{"formula": "alpha-quartz SiO2", "sg": "P3221", "case": "Al on Si's site next to interstitial H", "xc": "DFT-HSE06", "remark": "Al_Si–H_i(-2) is lower with its parts further apart", "binding energy (positive if they attract) (Fermi level at the conduction band's bottom) [eV]": -1.08}
{"formula": "baddeleyite (ZrO2)", "case": "Cl-for-O substitution complexed with an O interstitial", "xc": "DFT-HSE06", "remark": "Cl_O–O_i(0) has rearranged away from the named sites", "binding energy (positive if they attract) (between neutral defects) [eV]": 2.63}